Computed values

We ran HSE06 hybrid DFT on MgScCu (P-62m, hexagonal) (on the lattice of MgScRh) and found that its density of states within about 0.2 eV of the Fermi energy is 0.716 states/eV per atom.
When Y6Co4NiPd (I4/mmm, tetragonal) is calculated with DFT (PBEsol), the magnetization M is 0.16 Bohr magnetons per atom.
When Cu2SiSe3 (Imm2, orthorhombic) (at 1 GPa) is calculated with r2SCAN meta-GGA, the distance from silicon to the furthest atom in its first coordination sphere is 2.416 angstrom and the (V − V0)/V0 is -1.337 %.
When Na2TlInCl4 (P2/m) is calculated with DFT (PBEsol) (remark: doubtful), the me* is 0.61 m_0.
When In2AlNAs2 (I-4m2, tetragonal) is calculated with r2SCAN+SOC, the enthalpy of formation is -0.23 eV/atom.
We ran HSE06 hybrid DFT on GaAl6P2As5 (R3m, rhombohedral) and found that its theoretical band gap is 1.95 eV.
When VMoPd (P4/nmm) is calculated with rMS-RPBEl, the cell volume per atom is 14.6 Å^3/atom.
When In2SiO (R-3m) is calculated with r2SCAN meta-GGA, the cell volume per atom is 19.1 Å^3/atom.